Calculated properties

When CmPd3 (Pm-3m) is calculated with r²SCAN, the DFT+SOC formation energy is -0.831 eV atom⁻¹ and the Fermi-level density of states g(E_F) in the presence of SOC is 0.27 per eV per atom. We ran r²SCAN on K2Te2O5 (No. 14) and found that its minimum tellurium–oxygen bond distance d_min is 1.84 Å and its minimum potassium–oxygen bond distance d_min is 2.68 Å. When La3Ir4Ge4 (Immm) is calculated with r²SCAN, the ε_1 at 633 nm is 3.9 and the imaginary relative permittivity (2nk) at 633 nm is 17. We ran r²SCAN on ZrPdGa2 (No. 123) and found that its average Bader volume per Zr atom is 13.9 Å³, its average Bader volume per Pd atom is 19.8 Å³ and its average Bader volume per Ga atom is 16.6 Å³.